First-principles data

With RPBE//rev-vdW-DF2, we obtain for the reaction Al(C2H5)(MeCp)* → Al(C2H5)* + (MeCp)* on Al-terminated D023-ZrAl3(110) (remark: no saddle, as the path falls straight to the products; the top lies below the separated reactants or products) a proposed-path barrier height above the adsorbed initial state of -0.14 eV.